Simulation summary

DFT (r2SCAN) gives trigonal C$_2$Ga$_2$MnTi$_3$ (space group P3m1, trigonal) an average Bader volume per Ti atom of 9.6 Å³, an average Bader volume per Mn atom of 10.3 Å³, an average Bader volume per Ga atom of 20.5 Å³ and an average Bader volume per C atom of 12.0 Å³.

DFT (r2SCAN) gives orthorhombic Ag$_2$InLa$_6$ (space group Immm, orthorhombic) an average Bader volume per La atom of 31.4 Å³, an average Bader volume per Ag atom of 30.9 Å³ and an average Bader volume per In atom of 42.5 Å³.

DFT (r2SCAN) predicts that rhombohedral Ga$_{12}$Pt$_6$Sr (space group R$\bar{3}$m, rhombohedral) has an average Bader volume per Sr atom of 19.9 Å³, an average Bader volume per Pt atom of 22.2 Å³ and an average Bader volume per Ga atom of 14.6 Å³.

DFT (r2SCAN) predicts that rhombohedral AgCoS$_2$ (space group R3m, rhombohedral) has an average Bader volume per Ag atom of 20.0 Å³, an average Bader volume per Co atom of 9.0 Å³ and an average Bader volume per S atom of 18.2 Å³.

DFT (r2SCAN) predicts that orthorhombic Ni$_2$Sn$_2$Sr (space group Fddd, orthorhombic) has an average Bader volume per Sr atom of 19.7 Å³, an average Bader volume per Ni atom of 17.5 Å³ and an average Bader volume per Sn atom of 27.0 Å³.

r2SCAN+U predicts that monoclinic Cd$_2$NiO$_6$Te (space group P2$_1$/c, monoclinic) has an average Bader volume per Cd atom of 13.5 Å³, an average Bader volume per Ni atom of 8.8 Å³, an average Bader volume per Te atom of 8.4 Å³ and an average Bader volume per O atom of 11.7 Å³.

DFT (r2SCAN) predicts that tetragonal BaCo$_2$P$_2$ (space group I4/mmm, tetragonal) has an average Bader volume per Ba atom of 24.9 Å³, an average Bader volume per Co atom of 11.9 Å³ and an average Bader volume per P atom of 20.3 Å³.

r2SCAN+rVV10 gives C24H24MnN6O10 (space group P-1) an average Bader volume per N atom of 11.3 Å³, an average Bader volume per H atom of 5.0 Å³, an average Bader volume per Mn atom of 10.5 Å³, an average Bader volume per C atom of 10.3 Å³ and an average Bader volume per O atom of 15.3 Å³.